DFT results

## amorphous HfO2 film surface with an areal OH density of 6.7/nm², reaction O-H* + acetone → O-(acetone·H)*, A = 1.19 nm² per cell
r2SCAN+rVV10 results
remark: this method missed its lab check on barriers; a lower path may exist; one patch of a glass that a learned potential made
activation barrier (from the adsorbed state): 0.92 eV
transition-state energy (relative to the separated reactants): -0.14 eV

## TiN (100), bare, H2 adsorbed on a full inhibitor layer of HCOOH (bound by HCOOH → CHO2* + ½ H2; 5.6 per nm²), 1.78 nm² supercell, gas pressure 10 Pa
transition-state theory on optB88-vdW//r2SCAN+rVV10 results
remark: r2SCAN+rVV10 missed its lab check on layers' densities and losses
log10 of the equilibrium fractional coverage by the intact molecule, ignoring reactions (250 °C): -7.4

## bare ruthenium(0001), reaction C3H7O* + H2O → iPrOH + OH* at a full inhibitor layer of isopropanol (bound by iPrOH → C3H7O* + ½ H2; 3.8 per nm²), 1.57 nm² supercell, gas pressure 10 Pa
transition-state theory on r2SCAN+rVV10 results
remark: this method missed its lab check on layers' densities and losses; a structure isn't fully relaxed
Arrhenius activation energy of desorption of the gaseous product (250 °C): 0.80 eV
log10 of the prefactor of desorption of the gaseous product in s⁻¹ (250 °C): 17.8
log10 of the rate constant of desorption of the gaseous product in s⁻¹ (250 °C): 10.1

## methylated amorphous SiO2 (a model of SiOCH), with 2.8 Si-CH3 and 1.4 OH per nm², reaction [C2H3O2]* + CoCp(CO)2 → [C2H3O2]Co(C5H5)(CO)* + CO (CoCp(CO)2 = dicarbonyl(cyclopentadienyl)cobalt) at a full inhibitor layer of acetic acid (bound by AcOH + OH* → C2H3O2* + H2O; 0.7 per nm²), 1.45 nm² cell
ωB97M-V//r2SCAN+rVV10 results
remark: not checked against measurements; one patch of a glass that a learned potential made; the slab may have a lower form
reaction energy (from the separated reactants to the adsorbed products): 0.90 eV
reaction energy (from the separated reactants to the separated products): 1.05 eV

## bare copper(110), reaction MoCl5 → MoCl4* + Cl*, 1.08 nm² supercell, gas pressure 10 Pa
transition-state theory on r2SCAN+rVV10 results
remark: this method missed its lab check on sticking probabilities; the saddle may be that of another motion
Arrhenius activation energy of the reaction from the adsorbed state (250 °C): 0.29 eV
log10 of the prefactor of the reaction from the adsorbed state in s⁻¹ (250 °C): 12.7
log10 of the rate constant of the reaction from the adsorbed state in s⁻¹ (250 °C): 9.9
log10 of the reverse rate constant in s⁻¹ (250 °C): 2.4
log10 of the reaction probability per collision (250 °C): 0.0

## amorphous Si3N4 surface with 4.3 NH2 nm⁻² and 4.3 NH nm⁻², bis(ethylcyclopentadienyl)ruthenium adsorbed on a full inhibitor layer of phenol (bound by phenol → C6H5O* + H*; 1.7 per nm²), A = 1.16 nm² per cell
optB88-vdW//r2SCAN+rVV10 results
remark: not checked against measurements; one patch of a glass that a learned potential made; the slab has a lower form
molecular adsorption energy (negative if bound): -1.32 eV

## bare tungsten(110), reaction HfCp(NMe2)3 → C11H22HfN3* + H* (by C-H scission; HfCp(NMe2)3 = (cyclopentadienyl)tris(dimethylamido)hafnium) at a full inhibitor layer of benzenethiol (bound by PhSH → C6H5S* + ½ H2; 2.0 per nm²), less one molecule per cell,, 1.48 nm² supercell, gas pressure 10 Pa
transition-state theory on optB88-vdW//r2SCAN+rVV10 results
remark: not checked against measurements; with estimated vibrations
Arrhenius activation energy of the reaction from the adsorbed state (250 °C): 0.46 eV
log10 of the rate constant of the reaction from the adsorbed state in s⁻¹ (250 °C): 8.7
log10 of the reverse rate constant in s⁻¹ (250 °C): 1.9
log10 of the reaction probability per collision (250 °C): 0.0